{"compound": "Tl2ZrBr5I", "space_group": "I4mm", "method": "HSE06 hybrid DFT", "volumetric mass density [g/cc]": 4.981, "average nearest-neighbour interatomic distance [Å]": 2.825, "unit-cell parameter a [Å]": 7.570, "unit cell dimension c [Å]": 11.94, "mean bond length between the Tl site and its 12 nearest neighbours [Å]": 3.951}
{"compound": "Mn3PdC", "space_group": "Pm-3m", "method": "r2SCAN meta-GGA", "remark": "not the ground state", "volumetric mass density [g/cc]": 7.183, "average nearest-neighbour interatomic distance [Å]": 2.182, "unit-cell parameter a [Å]": 4.031, "mean bond length between the Mn site and its 2 nearest neighbours [Å]": 2.015}
{"compound": "Y3FeNi2", "space_group": "P4/mmm", "method": "r2SCAN meta-GGA", "volumetric mass density [g/cc]": 6.462, "average nearest-neighbour interatomic distance [Å]": 2.885, "unit-cell parameter a [Å]": 3.361, "unit cell dimension c [Å]": 10.01, "mean bond length between the Fe site and its 8 nearest neighbours [Å]": 2.878}
{"compound": "rock-salt TiC", "space_group": "Fm-3m", "system": "+0.75% uniaxial strain along [001]", "method": "r2SCAN meta-GGA", "volumetric mass density [g/cc]": 4.885, "average nearest-neighbour interatomic distance [Å]": 2.161, "shortest bond length from C to its first coordination sphere [Å]": 2.161, "distance from C to its farthest first-shell neighbor [Å]": 2.180, "strain averaged over the two transverse directions [%]": -0.152, "observed": "unstrained TiC (Fm-3m): density = 4.92 g/cm³ (298 K)"}